Computed values

compound, space group, system, measured, functional, remark, result
Pd3Ge4, #166, -, -, PBEsol, -, atomic volume 17.1 Å3/atom
3R-ZrCl2, #160, -, -, "full matrix elements in PBEsol, on HSE06's bands", not converged, μh from full matrix elements 680 cm2/V·s
Ho2CCl2, #166, -, -, HSE06+D3, 4f moments left out, total magnetic moment per atom 0.00 Bohr magnetons per atom
DyAuIn, #189, "gap: HSE06, wavelength: 193, period: 100, width: 30, height: 150", -, "Meep, on PBEsol", -, extinction ratio of the wire-grid polariser at a wavelength of 193 nm 14.1 dB; pass-axis transmittance of the wire grid at 193 nm 26 %
ZnTe, #216, -, formation enthalpy = -117.57 kJ/mol, SCAN, -, E_form -0.48 eV/atom
Pd7Se4, P21212, -, -, r2SCAN, -, "r2SCAN plasma frequency 2.31 eV; r2SCAN resistivity of a square wire of width 8 nm at room temperature 90.6 μΩ·cm; phonon contribution to the resistivity at 77 K (Ziman formula, r2SCAN meta-GGA) 17.71 μΩ·cm; τ_Drude (300 K, r2SCAN) 9.9 fs; phonon-limited (1/ρ)(dρ/dT) at room temperature from r2SCAN 0.350 % per K; electrical resistivity anisotropy ratio (max/min) 1.61"
Cs2Se, Pnma, -, -, "HSE06, with r²SCAN's spin-orbit correction", -, calculated band gap energy Eg of the photodiode material 3.00 eV
BaY2O4, Pnma, -, -, r²SCANh, -, total magnetic moment per atom 0.00 Bohr magnetons per atom
antifluorite Mg2Si, -, "gap: HSE06, wavelength: 326, period: 90, width: 27, height: 134", -, "r²SCAN+rVV10 with the gap of HSE06, with independent particles", -, film n at 326 nm 2.57; imaginary part of the film's refractive index at 326 nm 4.38
AuCdSb, #216, -, -, r2SCAN, -, total magnetic moment per atom 0.00 Bohr magnetons per atom
YSc2N3, #164, "temperature: 300, grain: 1", -, r2SCAN, -, "max. principal κL (300 K, BTE, r2SCAN) 16.39 W m⁻¹ K⁻¹; κL (avg., isotopically pure, 300 K, r2SCAN-BTE) 15.89 W m⁻¹ K⁻¹; 4-phonon to total scattering rate ratio for heat-carrying modes (phonon BTE, r2SCAN, 300 K) 5.5 %; phonon mean free path at 50% cumulative lattice thermal conductivity at room temperature (BTE, r2SCAN) 39.6 nm; phononic thermal conductivity κph parallel to the crystallographic a axis at room temperature from the BTE at the r2SCAN level 16.39 W m⁻¹ K⁻¹; κ_lat,b (300 K, BTE, r2SCAN) 16.39 W m⁻¹ K⁻¹"
(100)-oriented ordered Mg0.25Cd0.75S surface, #31, -, -, r2SCAN, -, surface energy γ 0.49 J m⁻²
VSO4, #63, -, -, r²SCAN+U, -, largest atomic magnetic moment 2.28 μ_B; magnetization 0.00 T; energy of the lowest non-ferromagnetic order relative to the ferromagnetic state -31 meV per magnetic atom
BaCu8Mg2V6O26, #6, -, -, r²SCAN+U, -, largest atomic magnetic moment 0.71 μ_B; magnetization 0.00 T; energy of the lowest non-ferromagnetic order relative to the ferromagnetic state -10 meV per magnetic atom
Li2CdGeO4, Pmn21, -, -, r2SCAN, -, ε∞ (r2SCAN) 3.29
Sc4O4SeS2, #7, -, -, r2SCAN, -, density 4.00 g/cm^3; decomposition energy ΔEd (compound minus competing phases) 81 meV atom⁻¹; cohesive energy (E_coh) 6.22 eV/atom
NiHf2N2, #139, -, -, r2SCAN, -, density 12.65 g/cm^3; decomposition energy ΔEd (compound minus competing phases) -23 meV atom⁻¹; cohesive energy (E_coh) 6.99 eV/atom; total DOS at the Fermi energy 0.33 per eV per atom
(20-3)-oriented La2Al7 surface, #12, -, -, r2SCAN, -, workfunction 3.56 eV
BaNb4O6, #123, -, -, linear response in r²SCAN, -, electron-phonon mass enhancement parameter λ 0.26
AgGaTeSe, #24, -, -, HSE06, -, E_form -0.48 eV/atom
Ba2Cu7(AsO4)6, P-1, -, -, r²SCAN+U, without scattering by spins, "a-axis lattice thermal conductivity κ_lat at room temperature (r2SCAN+U, phonon BTE) 2.18 W m⁻¹ K⁻¹; κ_lat,b (300 K, BTE, r²SCAN+U) 1.65 W m⁻¹ K⁻¹; phonon thermal conductivity in the c direction at room temperature from the BTE with r2SCAN+U force constants 2.04 W m⁻¹ K⁻¹; phonon thermal conductivity κph in the direction where it is highest, from the Boltzmann equation with r2SCAN+U at room temperature 2.30 W m⁻¹ K⁻¹; average κL at room temperature without isotope scattering (r2SCAN+U, phonon BTE) 1.96 W m⁻¹ K⁻¹"
beta-Mn2V2O7, C2/m, -, -, r²SCAN+U, -, frequency of the lowest-lying optical mode 49 cm-1
CaCdSn, #189, -, -, r2SCAN, -, atomic volume 26.5 Å3/atom
C14 TiZn2, P63/mmc, -, -, r2SCAN, -, total magnetic moment per atom 0.46 Bohr magnetons per atom
Pt2Sc2O7, #227, -, -, "r²SCAN, quasi-harmonic to first order", -, r²SCAN linear thermal expansion coefficient αc at room temperature 7.3 ppm/°C
HgGa4As4S, #82, carriers: electrons, -, HSE06, -, HSE06 electron effective mass along the lightest direction 0.06 mₑ; HSE06 conduction-band effective mass in the heavy-mass direction 0.07 mₑ; assured electron DOS mass mde calculated with the HSE06 hybrid functional 0.06 mₑ; n-type Fermi surface complexity factor Nv*K* from HSE06 0.9; assured electron complexity factor (HSE06) 0.9; smallest HSE06 direct gap between the first and second conduction bands near the band edge 2.94 eV
Sc4Ge3, #220, -, -, r2SCAN, -, atomic volume 20.1 Å3/atom
zinc-blende BAs, -, -, -, phonons at Γ and the response to a field (r²SCAN), -, DC dielectric constant specified in the AMSET settings 9.4; effective polar-mode energy Epo 87 meV
ordered Sn0.75Si0.25O2, #154, -, -, r2SCAN, -, shear modulus μ 8 GPa; modulus of elasticity in tension 22 GPa
ZrNiAl-type LaPtSn, -, -, -, r²SCAN+rVV10, -, shear modulus μ 50 GPa; modulus of elasticity in tension 129 GPa
Ba3InN, Amm2, -, -, r2SCAN, -, atomic volume 35.9 Å3/atom
As2Se2S, #12, -, -, HSE06+D3, -, atomic volume 21.8 Å3/atom